crystal, space group, method, phonon thermal conductivity at T = 300 K (Slack model) [W/m·K]
calcium gallogermanate, "C2, no. 5", Slack's formula on r2SCAN's elastic constants, 2.01